First-principles data

Cu4TiTe4 in I-42m, +0.75% uniaxial strain along [110] by r²SCAN => strain averaged over the two transverse directions -0.189 %